Simulation summary

B6 Y1 in Pm-3m, +1% strain applied along the [111] axis by AM05 => near-Fermi-level density of states (DOS, window half-width ≈ 0.2 eV) 0.122 states/eV per atom
Fe4IrNiSi2 in P-4m2 by GGA-PBEsol => magnetic moment per atom 1.11 μ_B/atom
SeO2 in Pmc21, -0.75% biaxial strain in the (100) plane by DFT-LDA => theoretical direct gap Eg,dir 3.848 eV
Cu2 Ir1 Ni1 in I4/mmm by N12 => magnetic moment per atom 0.13 μ_B/atom